Computed values

[r2SCAN] Tl₂GeF₆ (thallium hexafluorogermanate) (Fm3̄m): density ρ = 6.39 g/cm³, ΔE vs. competing phases = -52 meV per atom, E_coh = 3.94 eV per atom
[r2SCAN] Ti6GaC4 (Cmcm): density ρ = 5.11 g/cm³, ΔE vs. competing phases = 16 meV per atom, E_coh = 6.48 eV per atom, D(EF) = 0.41 per eV per atom
[r2SCAN+rVV10] ZnCu₆Ge (P4/mmm): density ρ = 9.01 g/cm³, ΔE vs. competing phases = 7 meV per atom, E_coh = 3.85 eV per atom, D(EF) = 0.31 per eV per atom
[r2SCAN] Lu₃B₅O₁₂ (Pmna): density ρ = 7.08 g/cm³, ΔE vs. competing phases = 0 meV per atom, E_coh = 7.05 eV per atom
[r2SCAN] GaFeLi₂O₄ (P2/m): density ρ = 4.72 g/cm³, ΔE vs. competing phases = 45 meV per atom, E_coh = 4.75 eV per atom
[LDA] Ta₂CTe₂ (P3̄m1): density ρ = 11.18 g/cm³, D(EF) = 0.16 per eV per atom
[r2SCANh] Mg7OsBe8Si16P32 (P1): density ρ = 2.62 g/cm³, ΔE vs. competing phases = 98 meV per atom
[r2SCAN] Ir₂SrB₂ (Fddd): density ρ = 10.72 g/cm³, ΔE vs. competing phases = -97 meV per atom, E_coh = 6.41 eV per atom, D(EF) = 0.17 per eV per atom
[r2SCAN+rVV10] LiZnPS4 (I-4): density ρ = 2.63 g/cm³, ΔE vs. competing phases = -2 meV per atom, E_coh = 3.52 eV per atom
[r2SCAN] Ag2MgSiS4 (Pc): density ρ = 3.79 g/cm³, ΔE vs. competing phases = 3 meV per atom, E_coh = 3.78 eV per atom
[r2SCAN] Ti₂CaO₅ (Pmmn): density ρ = 3.49 g/cm³, ΔE vs. competing phases = 24 meV per atom, E_coh = 6.59 eV per atom
[r2SCAN] LaCu3 (Cmcm): density ρ = 7.79 g/cm³, ΔE vs. competing phases = 25 meV per atom, D(EF) = 0.47 per eV per atom
[r2SCAN] Zr₄YN₅ (C2/m): density ρ = 6.97 g/cm³, ΔE vs. competing phases = 21 meV per atom, E_coh = 7.02 eV per atom, D(EF) = 0.30 per eV per atom
[r2SCAN+U] LiNiIrF6 (P42nm): density ρ = 6.15 g/cm³, ΔE vs. competing phases = 19 meV per atom
[PBEsol] NaBa7(O2)8 (I4mm): density ρ = 5.40 g/cm³, ΔE vs. competing phases = 19 meV per atom, D(EF) = 0.44 per eV per atom
[r2SCAN+D4] SiAs₄Te₇ (P3̄m1): density ρ = 6.14 g/cm³, ΔE vs. competing phases = 80 meV per atom
[r2SCAN] Ta₂O₅ (tantalum pentoxide) (Pmmn): density ρ = 7.59 g/cm³, ΔE vs. competing phases = 14 meV per atom, E_coh = 7.38 eV per atom [measured: Ta2O5 (rhombic): cohesive energy = 7.1745 eV per atom (0 K); Ta2O5 (tantite): density = 8.45 g/cm³ (calculated from X-ray cell)]
[r2SCAN] Ga₁₅Cu₃₂Sc₁₆Ge (Im3̄m): density ρ = 6.98 g/cm³, ΔE vs. competing phases = 30 meV per atom, E_coh = 4.08 eV per atom, D(EF) = 0.36 per eV per atom
[r2SCAN] Ba6RhAu3 (P21/c): density ρ = 6.35 g/cm³, ΔE vs. competing phases = 18 meV per atom, E_coh = 3.34 eV per atom, D(EF) = 0.65 per eV per atom
[r2SCAN+rVV10] ZnCuAgSiTe₄ (I4̄): density ρ = 5.79 g/cm³, ΔE vs. competing phases = 28 meV per atom, E_coh = 3.14 eV per atom
[r2SCAN+rVV10] Li₃Sb₁₇S₂₇ (P1): density ρ = 4.29 g/cm³, ΔE vs. competing phases = 19 meV per atom, E_coh = 3.30 eV per atom
[r2SCAN] CdPtSi (P4/nmm): density ρ = 10.04 g/cm³, ΔE vs. competing phases = -14 meV per atom, E_coh = 4.28 eV per atom, D(EF) = 0.33 per eV per atom
[r2SCAN] Rh₆CaGeSb₃ (P6̄m2): density ρ = 9.53 g/cm³, ΔE vs. competing phases = -2 meV per atom, E_coh = 4.84 eV per atom, D(EF) = 0.45 per eV per atom
[r2SCAN] alpha-aluminum fluoride, spin polarization neglected: density ρ = 3.25 g/cm³, E_coh = 5.43 eV per atom [measured: AlF3 (R-3c): cohesive energy = 5.35 eV per atom (heats of formation); AlF3 (trigonal, R-3c): density = 3.1 g/cm³]
[r2SCAN] DyAsO₄ (dysprosium arsenate) (I4₁/amd): density ρ = 6.39 g/cm³, ΔE vs. competing phases = -243 meV per atom
[r2SCAN+U] Y2Mo3O12 (Pba2): density ρ = 3.86 g/cm³, ΔE vs. competing phases = 8 meV per atom [measured: Y2Mo3O12 (tetragonal, P-421m): density = 4.79 g/cm³]
[r2SCAN] AuBe5-type Ni₅U: density ρ = 11.71 g/cm³, ΔE vs. competing phases = 6 meV per atom, E_coh = 5.00 eV per atom, D(EF) = 0.60 per eV per atom [measured: density = 11.31 g/cm³ (face-centered cubic)]
[PBEsol] HfTa63N64 (Fm-3m): density ρ = 15.40 g/cm³, ΔE vs. competing phases = 294 meV per atom, D(EF) = 0.39 per eV per atom
[r2SCAN] MgBaO₂ (P3₁21): density ρ = 4.74 g/cm³, ΔE vs. competing phases = 55 meV per atom, E_coh = 5.17 eV per atom
[r2SCAN+rVV10] Ag2BeSiTe4 (I-4): density ρ = 5.74 g/cm³, ΔE vs. competing phases = 4 meV per atom, E_coh = 3.31 eV per atom
[r2SCAN+rVV10] Tl2HfO3 (P21/m): density ρ = 9.98 g/cm³, ΔE vs. competing phases = 61 meV per atom, E_coh = 5.53 eV per atom
[r2SCAN+U] W₃MnLi₄O₁₂ (P2): density ρ = 6.21 g/cm³, ΔE vs. competing phases = 60 meV per atom